DFT results

Task: estimate the GGA-PBEsol result for PtZn7 in Fm-3m (+1.5% biaxial strain in the (110) plane, other dimensions held) (remark: doubtful).
Answer: E_strain 4.375 meV per atom

Task: estimate the PET-OMat-S (machine-learned potential) result for Zn2VSe4 in I-4 (ε_biax = +2.4% in the (001) plane, all other strains zero).
Answer: E_strain 5.818 meV per atom and average in-plane stress (tensile positive) 1.473 GPa

Task: estimate the r²SCAN result for Cd2Zn5Te7 in R3m (+0.5% biaxial strain in the (0001) plane).
Answer: E_strain 0.345 meV per atom and average in-plane stress (tensile positive) 0.445 GPa

Task: estimate the PET-OMAD-S (machine-learned potential) result for HfZr2Mg3 in I4/mmm ((110) in-plane biaxial strain of -3%).
Answer: E_strain 3.582 meV per atom and average in-plane stress (tensile positive) -0.564 GPa

Task: estimate the PET-OMat-S (machine-learned potential) result for CoPSe in P2_1/c (ε_biax = +2.4% in the (100) plane, all other strains zero).
Answer: E_strain 18.18 meV per atom and average in-plane stress (tensile positive) 7.503 GPa

Task: estimate the PET-OMat-S (machine-learned potential) result for FeCo2Ga4 in I4/mmm ((001) in-plane biaxial strain of -2.4%).
Answer: E_strain 8.687 meV per atom and average in-plane stress (tensile positive) -4.188 GPa

Q: What does GFN1-xTB (tight binding) give for InGaAl3P5 in R3m ((0001) in-plane biaxial strain of +3.6%)?
A: The E_strain is 23.68 meV per atom and the average in-plane stress (tensile positive) is 4.430 GPa.

Q: What does r²SCAN give for Ge6SSe3Te2 in P3m1 (ε_biax = +3% in the (0001) plane, all other strains zero) (remark: doubtful: two programs disagree under PBEsol)?
A: The E_strain is 15.48 meV per atom.